DFT results

According to PBEsol, a neutral V vacancy (site 2 of 5) in V14MoIr [P4/mmm] (32-atom cell) has a DOS within ~0.4 eV of E$_{F}$ of 1.239 states/eV per atom. At the HSE06 level, a neutral Mg antisite on the Ca site in Ca-Mg-Cu compound CaMgCu [Pbcm] (24-atom cell) shows a DOS within ~0.4 eV of E$_{F}$ of 0.402 states/eV per atom.